{"formula": "chlorine-terminated Si(111) surface", "case": "reaction GeH4(g) + Cl* → GeH3* + HCl(g) (exchange with a surface group; the two bonds swap partners) at a surface Si atom, simulation box cross-sectional area: 1.15 nm2", "xc": "HSE06-D3(BJ)//r2SCAN+rVV10", "remark": "its k-points omit Γ, so the gap may be too wide", "theoretical gap of the thin slab with its surface states (before the step) [eV]": 1.62, "highest occupied level of the slab (before the step, relative to vacuum) [eV]": -6.28, "lowest unoccupied level of the slab (before the step, relative to vacuum) [eV]": -4.66, "theoretical gap of the thin slab with its surface states (at the transition state) [eV]": 1.63, "theoretical gap of the thin slab with its surface states (after the step, with any gaseous product gone) [eV]": 1.62, "highest occupied level of the slab (after the step, with any gaseous product gone, relative to vacuum) [eV]": -6.13}
{"formula": "amorphous SiO2 functionalized with Si-CH3 at 4.1 groups per nm²", "case": "etch step (*O)2Si(CH3)2 + HF(g) + NH3(g) → (*O)SiF(CH3)2 + *OH + NH3(g) (HF breaking the Si-O back bond, with NH3 as the proton's relay), Si center, neighbors before reaction O (1.64 Å), O (1.65 Å), C (1.84 Å) and C (1.85 Å), scission of the 1.64 Å bond, 1.45 nm² cell", "xc": "HSE06-D3(BJ)//r2SCAN+rVV10", "remark": "one patch of a glass that a learned potential made; one site of one small amorphous model", "theoretical gap of the thin slab with its surface states (before the step) [eV]": 6.96, "highest occupied level of the slab (before the step, relative to vacuum) [eV]": -7.94, "lowest unoccupied level of the slab (before the step, relative to vacuum) [eV]": -0.98}
{"formula": "β-Si3N4(0001) with 6.0 NH2 and 6.0 NH per nm²", "case": "reaction N-H* + AlMe2(OiPr) → N-AlMe2* + iPrOH (first ligand exchange), 1.50 nm² cell", "xc": "r2SCAN+rVV10", "theoretical gap of the thin slab with its surface states (before the step) [eV]": 3.70, "theoretical gap of the thin slab with its surface states (at the transition state) [eV]": 3.79, "theoretical gap of the thin slab with its surface states (after the step, with any gaseous product gone) [eV]": 3.63}